Simulation summary

MgSiSbAs (I2_12_12_1) was studied in PET-MAD-S 1.6 (machine-learned potential), where its formation energy from the elements equals -0.2 eV per atom.
Ag8ZrHf (C2/m) was studied in DFT (PBEsol), where its formation energy from the elements equals 0.0 eV per atom.
In6Ni3Gd (Pmmn) was studied in PBE+U, where its formation energy from the elements equals -0.3 eV per atom.
Within DFT (LDA), Sc2SeTe2 (R-3m) is found to have a formation energy from the elements of -1.4 eV per atom.
Within PET-MAD-S 1.6 (machine-learned potential), ZnFr4P2 (R-3m) is found to have a formation energy from the elements of -0.4 eV per atom.
In7P4As3 (R3m) (R3m site ordering, fraction of unlike pairs = 29%) was studied in DFT (r2SCAN), where its formation energy from the elements equals -0.4 eV per atom.
Hg4SSe2Te (C2) was studied in DFT (r2SCAN) (remark: doubtful), where its formation energy from the elements equals -0.2 eV per atom.
Within hybrid DFT (HSE06), GaMg (C2/m) (remark: doubtful: it includes the strain energy of another functional's geometry) is found to have a formation energy from the elements of -0.1 eV per atom. When GaMg (I41/a) is measured, the formation enthalpy is -21.07 kJ/mol (derived from measured fusion and liquid mixing enthalpies, fusion and mixing calorimetry).
Within DFT (LDA), Al2Cu2AgNi3 (Pmmm) is found to have a formation energy from the elements of -0.3 eV per atom.
Within DFT (r2SCAN), cesium titanium iodide (Fm-3m) is found to have a formation energy from the elements of -1.5 eV per atom.
Sc2HfPd (P4/mmm) was studied in RPA@r2SCAN, where its formation energy from the elements equals -0.4 eV per atom.
InPd2Ta (P4/mmm) was studied in r2SCAN+SOC, where its formation energy from the elements equals -0.3 eV per atom.
Within DFT (LDA), Bi2Sr2O2S3 (C2/m) (remark: doubtful: it includes the strain energy of another functional's geometry) is found to have a formation energy from the elements of -1.8 eV per atom.
Within PET-MAD-S 1.6 (machine-learned potential), PbHgCu2S4 (I-42m) is found to have a formation energy from the elements of -0.3 eV per atom.
MoWSnS6 (P3m1) was studied in DFT (LDA) (remark: doubtful: it includes the strain energy of another functional's geometry), where its formation energy from the elements equals -0.6 eV per atom.
Within PBEsol+D3(BJ), ZnHg3S2Se2 (Fmm2) (remark: doubtful: it includes the strain energy of another functional's geometry) is found to have a formation energy from the elements of -0.3 eV per atom.
Within optB88-vdW, TiSnTaS6 (R3) (remark: doubtful: it includes the strain energy of another functional's geometry) is found to have a formation energy from the elements of -1.1 eV per atom.
YSc4N5 (I4/m) was studied in LAK (remark: doubtful: it includes the strain energy of another functional's geometry), where its formation energy from the elements equals -2.0 eV per atom.
Within MACE-MPA-0 (machine-learned potential), CuUAs2 (P4/nmm) is found to have a formation energy from the elements of -0.5 eV per atom.
In2Mn6N (P4/mmm) was studied in DFT (PBEsol), where its formation energy from the elements equals 0.0 eV per atom.
Within SevenNet-l3i5 (machine-learned potential), Cu2Ba2AsSbF2 (P4mm) is found to have a formation energy from the elements of -1.7 eV per atom.
Within DFT (PBEsol), Au2Sn3Pb (P42/mcm) is found to have a formation energy from the elements of -0.1 eV per atom.
FeGa6Ge2 (P-62m) was studied in optPBE-vdW, where its formation energy from the elements equals 0.1 eV per atom.
Within vdW-DF2, HfTa2VS8 (P2/m) (remark: doubtful: it includes the strain energy of another functional's geometry) is found to have a formation energy from the elements of -1.2 eV per atom.
Cd4Al2Sr3 (C2/m) was studied in DFT (r2SCAN), where its formation energy from the elements equals -0.3 eV per atom.
SnCoTl2Te4 (I-42m) was studied in DFT (PBEsol), where its formation energy from the elements equals -0.1 eV per atom.
Pb2Co2Ca (I4/mmm) was studied in PET-OMat-S (machine-learned potential), where its formation energy from the elements equals 0.1 eV per atom.
Within hybrid DFT (HSE06), TlCrF6 (R-3) is found to have a formation energy from the elements of -2.5 eV per atom.
Sc3MgS (Cmmm) was studied in DFT (PBEsol), where its formation energy from the elements equals -0.8 eV per atom.
Within PET-OMat-S (machine-learned potential), Ga2In2P2AsSb (C2) is found to have a formation energy from the elements of -0.2 eV per atom.
Within SevenNet-l3i5 (machine-learned potential), W3V3Sb2 (R32) is found to have a formation energy from the elements of -0.1 eV per atom.
Within PET-OMat-S (machine-learned potential), SnZnNa2Cl6 (R3) is found to have a formation energy from the elements of -1.5 eV per atom.